Computed values

When a Cd atom occupying a Zn lattice site (Cd$_\text{Zn}$) in W$_{2}$Ir$_{3}$Zn [P4/mmm, tetragonal] (1/4 substitution) is calculated with r²SCAN, the density of states within about 0.4 eV of the Fermi level is 0.457 states/eV per atom. We ran r²SCAN on a Sb atom occupying a Te lattice site (Sb$_\text{Te}$) in HfSTe [P$\bar{3}$m1, trigonal] (1/8 substitution) and found that its density of states within about 0.4 eV of the Fermi level is 0.255 states/eV per atom. When Ca10Bi4O3 [I4/mmm] is calculated with HSE06, the density of states within about 0.4 eV of the Fermi level is 0.352 states/eV per atom. When the (11$\bar{2}$0) face of Ti$_{3}$TaAl$_{2}$C$_{2}$ [P3m1, trigonal] (4.6 Å thick) is calculated with r²SCAN, the density of states within about 0.2 eV of the Fermi level is 0.685 states/eV per atom. When a neutral Ge-on-Sc antisite (Ge$_\text{Sc}$) in Sc$_{2}$HfPd$_{3}$Ge$_{3}$ [Amm2, orthorhombic] (periodic cell with 36 atoms) is calculated with HSE06, the density of states within about 0.4 eV of the Fermi level is 0.370 states/eV per atom. When a 2D form of PtSe$_{2}$Br$_{2}$ [C2/m, monoclinic] (number of layers: 3) is calculated with LDA, the ionization potential is 6.05 eV. We ran r2SCAN+rVV10 on NbO [Pm-3m] and found that its density of states within about 0.4 eV of the Fermi level is 0.368 states/eV per atom. We ran HSE06 on the (11$\bar{2}$0) face of Sc$_{4}$SnBiN$_{2}$ [P$\bar{6}$m2, hexagonal] (5.0 Å thick) and found that its calculated band gap is 0.00 eV. When Mg substituting for Ti (11-fold site) in Ti2Sn [P63/mmc] (1 in 24) is calculated with r²SCAN, the substitution energy is 1.03 eV. We ran PET-MAD-S 1.6 (machine-learned potential) on RhPt$_{2}$Bi$_{4}$ [C2/m, monoclinic] and found that its bulk modulus is 76 GPa. We ran r²SCAN on the (0 1 0) face of Ba$_{2}$CaWO$_{6}$ [C2/m, monoclinic] (11.8 Å thick) and found that its ionization potential is 5.34 eV. When a Ge atom occupying a Sn lattice site (Ge$_\text{Sn}$) in Sr$_{2}$SnF$_{8}$ [C2/m, monoclinic] (1/4 substitution) is calculated with HSE06, the lattice constant a is 10.12 Å, the lattice constant b is 7.667 Å, the lattice constant c is 4.737 Å, the mean distance from the doped site to its 6 nearest neighbours is 1.809 Å and the change in volume per atom is -1.553 %.